When a (211) slab of cubic Ti₆PdGe in No. 200 is calculated with r²SCAN (remark: on (211), next to Ti, at a higher saddle than the lowest, with the bond at 1.73 Å), the r2SCAN transition-state energy for N₂ dissociation is -3.176 eV.